Calculated properties

With HISS, we obtain for Zn6TiO8 (Fm-3m) (+0.75% uniaxial strain parallel to [111]) a calculated smallest direct gap of 4.316 eV.